Calculated properties

GaCu4Hf (F-43m, no. 216) by DFT-PBEsol -> lowest optical phonon at the zone centre (negative if imaginary) 76.25 cm⁻¹, electron-phonon coupling constant λ 0.782, electrons' mean free path at 300 K 2.382 nm
C2HgN2S2 (P21/c), on the lattice of C2HgN2Se2 by r2SCAN+D3(BJ) -> lowest optical phonon at the zone centre (negative if imaginary) 19.58 cm⁻¹